Computed values

Formula  Case  Theory  Remark  Transition-state energy referenced to the reactants at infinite separation [eV]  E$_{TS}$ − E$_{IS}$, with the adsorbed state as initial state (IS) [eV]
amorphous SiO$_{2}$ surface bearing 4.1 OH groups per nm²  reaction O-H* + Hf(NMe2)4 → O-Hf(NMe2)3* + HNMe2 (Hf(NMe2)4 = tetrakis(dimethylamido)hafnium) at a full inhibitor layer of butyltrihydroxysilane (bound by Si(nBu)(OH)3 + H* → SiC4H11O2* + H2O; 2.8 per nm²), in-plane cell area 1.45 nm²  ωB97M-V//r2SCAN+rVV10  not checked against measurements; an unconfirmed saddle; one patch of a glass that a learned potential made; the slab has a lower form  -0.54  1.04